Computed values

| compound | symmetry | system | functional | remark | result |
|---|---|---|---|---|---|
| amorphous SiO2 (densified) | - | one CO2 molecule, lowest-energy site in one cell, centered 2.53 Å from the nearest atom of the pristine glass, shortest contact C–O 2.66 Å | PBE0-D3(BJ) on r2SCAN+rVV10 geometries | not checked against measurements; the glass is a bond-switching model | insertion energy (from the gas phase, negative when bound) -0.08 eV |
| porous low-k organosilicate glass (SiCOH) with two methyl groups per three Si atoms (simulated as Si27C18O45H54) | - | one Kr atom, lowest-energy site in one cell, centered 3.15 Å from the nearest atom of the pristine glass, shortest contact Kr–H 3.21 Å | r2SCAN on r2SCAN+rVV10 geometries | not checked against measurements; the glass is a bond-switching model | insertion energy (from the gas phase, negative when bound) -0.08 eV |
| Ti2N | P42/mnm, no. 136 | interstitial Si | optB86b-vdW on r2SCAN geometries | not checked against measurements; a lower, disordered structure isn't counted; it pushes an atom of N off its site | impurity formation energy of Si with μ_Si = E_bulk(Si) 2.92 eV |
| Ta4N3 | I4/mmm, no. 139 | interstitial Mo, alloy with ordered site occupancies | r2SCAN meta-GGA | not checked against measurements | impurity formation energy of Mo with μ_Mo = E_bulk(Mo) 8.38 eV |
| NiAl | Pm-3m, no. 221 | N at a vacancy trap on the Al sublattice, N neighbors: 2 Ni + 3 Al, one Ni relocated (Ni site → Al site), incl. vacancy formation energy, μ(N) from N2(g), μ(Al) from elemental Al | r2SCAN meta-GGA | not checked against measurements | E_sol (no ZPE) 2.65 eV; dissolution energy including zero-point vibrational energy 2.67 eV |
| Al2O3 with an amorphous structure | - | one He atom, lowest-energy site in one cell, centered 2.54 Å from the nearest atom of the pristine glass, shortest contact He–O 2.58 Å | r2SCAN+rVV10 | not checked against measurements; a learned potential made the glass | insertion energy (from the gas phase, negative when bound) 0.11 eV; E_sol(with ZPE) − E_sol(without ZPE) 0.05 eV |
| RuSi | Pm-3m | interstitial O, most stable site, O taken from H2O with release of H2 | PBEsol on rescaled r2SCAN geometries | not checked against measurements | E_sol (no ZPE) 4.25 eV; dissolution energy with r2SCAN zero-point correction 4.05 eV |
| ZrN | Fm-3m, no. 225 | Cl at a vacancy trap on the Zr sublattice, Cl neighbouring 6 N and 4 Zr, vacancy creation included, Cl from HCl precursor giving off H2, Zr removed to its elemental phase | RPBE on rescaled r2SCAN geometries | not checked against measurements | E_sol (no ZPE) 6.74 eV; dissolution energy with r2SCAN zero-point correction 6.75 eV |
| NbAl3 | I4/mmm | F trapped at a vacancy of Al, the lowest of the inequivalent Al sites, F next to 1 Al and 2 Nb, including the vacancy's formation, F taken from HF with release of H2, removed Al referred to the pure element | r2SCAN meta-GGA | not checked against measurements | E_sol (no ZPE) 3.05 eV; dissolution energy including zero-point vibrational energy 2.98 eV |
| FSG (SiOF) with 7 at.% F (modeled as Si36F8O68) | - | one HF molecule, lowest-energy site in one cell, centered 2.51 Å from the nearest atom of the pristine glass, shortest contact H–F 1.76 Å | PBE0-D3(BJ) on r2SCAN+rVV10 geometries | not checked against measurements; the glass is a bond-switching model | insertion energy (from the gas phase, negative when bound) -0.33 eV |
| Ir | Fm-3m, no. 225 | interstitial O, most favorable site, O 4-fold coordinated to Ir, μ_O referenced to H2O consumed and H2 formed | r2SCAN meta-GGA | this method missed its lab check on heats of solution | E_sol (no ZPE) 4.72 eV; dissolution energy including zero-point vibrational energy 4.54 eV |
| Ru interstitial in a-GeSe2 | - | charge state +2, E_F at midgap, averaged over the lowest-energy site of each cell | r2SCAN meta-GGA | not checked against measurements; a learned potential made the glass; the guest binds to a flaw of the glass in some cells | E_sol vs. bulk Ru 0.86 eV; formation energy with μ_Ru set to the energy of an isolated Ru atom -5.41 eV |
| amorphous TiO2 | - | one Ne atom, at one cell's lowest site, centred 2.33 Å from the nearest atom of the undisturbed glass, closest contact Ne to O 2.44 Å | r2SCAN on r2SCAN+rVV10 geometries | not checked against measurements; a learned potential made the glass | insertion energy (from the gas phase, negative when bound) 0.33 eV |
| Al3Sc | Pm-3m, no. 221 | interstitial P, most stable site, P next to 5 Al and 4 Sc, host Al displaced off the lattice sites, P taken from P2 gas | RPBE on rescaled r2SCAN geometries | not checked against measurements | E_sol (no ZPE) 1.15 eV; dissolution energy with r2SCAN zero-point correction 1.18 eV |
| Sn interstitial in a-AlN | - | charge state q = 0, lowest-energy site per supercell, averaged over supercells | r2SCAN+rVV10 on r2SCAN geometries | not checked against measurements; a learned potential made the glass; the glass settled further in some cells | E_sol vs. bulk Sn 2.42 eV; formation energy with μ_Sn set to the energy of an isolated Sn atom -0.96 eV |
| TiN | Fm-3m, no. 225 | S at a vacancy trap on the N sublattice, S coordinated by 6 Ti, vacancy formation energy included, S from H2S releasing H2, removed N referenced to elemental N | RPBE on rescaled r2SCAN geometries | not checked against measurements | E_sol (no ZPE) 3.08 eV; dissolution energy with r2SCAN zero-point correction 3.03 eV |